orthorhombic Si<sub>2</sub>N<sub>2</sub>O (disilicon dinitride oxide) (Cmc2<sub>1</sub>), nitrogen–silicon divacancy, charge 0, spin 1/2, about C1 symmetry, nucleus: O with 2 Si at 1.63 Å, 2.62 Å from the atom with the most spin | HSE | net p-electron spin within the atom's projector augmented-wave sphere: 0.036 electrons
β-trisilicon tetranitride, silicon vacancy defect paired with an interstitial oxygen atom, charge -3, spin 1/2, about Cs symmetry, nucleus: N with 2 Si at 1.61 to 1.62 Å, 2.71 Å from the atom with the most spin, mean of 2 alike | HSE | net p-electron spin within the atom's projector augmented-wave sphere: 0.010 electrons
wurtzite AlN (P63mc), As on Al's site, charge -3, spin 1/2, about C1 symmetry, nucleus: N with 4 Al at 1.86 to 1.94 Å, 3.17 Å from the atom with the most spin | HSE (remark: this charge is never the stable one) | net p-electron spin within the atom's projector augmented-wave sphere: 0.023 electrons
4H-carborundum, silicon vacancy defect paired with an interstitial oxygen atom, 4H polytype, charge -1, spin 1/2, on the hexagonal site of Si, about Cs symmetry, nucleus: O with 2 C at 1.51 Å, part of the defect, 2.38 Å from the atom with the most spin | HSE | net p-electron spin within the atom's projector augmented-wave sphere: 0.029 electrons
monoclinic ordered Hf<sub>0.5</sub>Zr<sub>0.5</sub>O<sub>2</sub> (Pc), carbon at the oxygen position paired with an oxygen vacancy defect, polar orthorhombic phase, Hf and Zr in alternate (001) planes, charge +1, spin 1/2, on the O site with 2 Hf and 2 Zr at a mean 2.19 Å and the O site with 2 Hf and 2 Zr at a mean 2.19 Å, about C1 symmetry, nucleus: O with 2 Hf at 2.04 to 2.13 Å and 1 Zr at 2.14 Å, 2.84 Å from the atom with the most spin | HSE (remark: this charge is never the stable one) | net p-electron spin within the atom's projector augmented-wave sphere: 0.026 electrons
alpha-quartz silicon(IV) oxide, carbon at the silicon position paired with an interstitial hydrogen atom, charge 0, spin 1/2, about C1 symmetry, nucleus: O with 1 C at 1.37 Å and 1 Si at 1.65 Å, 1.37 Å from the atom with the most spin | HSE (remark: this charge is never the stable one) | net p-electron spin within the atom's projector augmented-wave sphere: 0.061 electrons
alpha-Al2O3 (R-3c), C on O's site next to interstitial H, charge 0, spin 1/2, about C1 symmetry, nucleus: O with 4 Al at 1.86 to 1.99 Å, 2.72 Å from the atom with the most spin | HSE | net p-electron spin within the atom's projector augmented-wave sphere: 0.027 electrons
m-hafnium(IV) oxide, yttrium at the hafnium position, charge +1, spin 1, about C1 symmetry, nucleus: O with 3 Hf at 2.04 to 2.16 Å, 2.7 Å from the atom with the most spin | HSE (remark: a lower, rearranged state exists) | net p-electron spin within the atom's projector augmented-wave sphere: 0.066 electrons
monoclinic InGaZnO<sub>4</sub> (indium gallium zinc oxide) (P2/m), fluorine at the oxygen position paired with lithium at the zinc position, Ga and Zn ordered in rows, charge +2, spin 1, on the O site with 3 In and 1 Zn at a mean 2.12 Å, about C1 symmetry, nucleus: O with 1 Ga at 1.91 Å, 1 Li at 1.96 Å and 1 Zn at 2.03 Å, with the most spin, mean of 2 alike | HSE | net p-electron spin within the atom's projector augmented-wave sphere: 0.670 electrons
monoclinic zirconium(IV) oxide, interstitial fluorine atom paired with an interstitial hydrogen atom, charge +1, spin 1/2, about C1 symmetry, nucleus: O with 3 Zr at 2.07 to 2.18 Å and 1 O at 2.25 Å, 2.25 Å from the atom with the most spin | HSE | net p-electron spin within the atom's projector augmented-wave sphere: 0.172 electrons
anatase (titanium(IV) oxide), titanium vacancy defect, charge -3, spin 1/2, about C2v symmetry, nucleus: O with 3 Ti at 1.94 to 1.99 Å, 2.66 Å from the atom with the most spin, mean of 4 alike | HSE (remark: this charge is never the stable one) | net p-electron spin within the atom's projector augmented-wave sphere: 0.037 electrons
wurtzite zinc monoxide (P6<sub>3</sub>mc), platinum at the zinc position, charge +1, spin 1/2, about Cs symmetry, nucleus: O with 3 Zn at 1.96 to 1.98 Å and 1 Pt at 2.21 Å, 2.21 Å from the atom with the most spin | HSE | net p-electron spin within the atom's projector augmented-wave sphere: 0.202 electrons
wurtzite gallium mononitride (P6<sub>3</sub>mc), nitrogen-on-gallium antisite, charge +1, spin 1/2, about C3v symmetry, nucleus: N with 1 N at 1.45 Å and 3 Ga at 2.04 to 2.14 Å, 1.45 Å from the atom with the most spin, mean of 3 alike | HSE | net p-electron spin within the atom's projector augmented-wave sphere: 0.023 electrons
A-type lanthanum sesquioxide, nitrogen at the oxygen position, charge 0, spin 1/2, on the O site with 6 La at a mean 2.73 Å, about D3d symmetry, nucleus: N with 6 La at 2.76 to 2.77 Å and 6 O at 3.14 to 3.15 Å, part of the defect and with the most spin | HSE | net p-electron spin within the atom's projector augmented-wave sphere: 0.528 electrons
rutile GeO2 (P42/mnm), N on O's site next to a vacancy of O, charge +2, spin 1/2, about C2v symmetry, nucleus: N with 3 Ge at 1.86 to 2.11 Å, part of the defect and with the most spin | HSE | net p-electron spin within the atom's projector augmented-wave sphere: 0.599 electrons
tetragonal HfSiO<sub>4</sub> (hafnium(IV) silicate) (I4<sub>1</sub>/amd), oxygen–silicon divacancy, charge -1, spin 1/2, about C1 symmetry, nucleus: O with 1 Si at 1.62 Å and 2 Hf at 2.25 to 2.27 Å, 2.22 Å from the atom with the most spin | HSE (remark: this charge is never the stable one) | net p-electron spin within the atom's projector augmented-wave sphere: 0.069 electrons
cassiterite (tin(IV) oxide), iron at the tin position, charge -1, spin 5/2, about D2h symmetry, nucleus: O with 2 Sn at 2.04 Å and 1 Fe at 2.05 Å, 2.05 Å from the atom with the most spin, mean of 2 alike | HSE | net p-electron spin within the atom's projector augmented-wave sphere: 0.065 electrons
beta-gallium sesquioxide, carbon at the oxygen position paired with nitrogen at the oxygen position, charge 0, spin 1/2, on the O site with 3 Ga at a mean 1.87 Å and the O site with 3 Ga at a mean 1.87 Å, about Cs symmetry, nucleus: O with 3 Ga at 1.84 to 1.96 Å, 3.11 Å from the atom with the most spin, mean of 2 alike | HSE (remark: this charge is never the stable one) | net p-electron spin within the atom's projector augmented-wave sphere: 0.025 electrons
hexagonal boron nitride, boron vacancy defect, at the measured lattice, charge -1, spin 1, about D3h symmetry, nucleus: N with 3 B at 1.44 to 1.47 Å, 2.45 Å from the atom with the most spin, mean of 6 alike | HSE | net p-electron spin within the atom's projector augmented-wave sphere: 0.020 electrons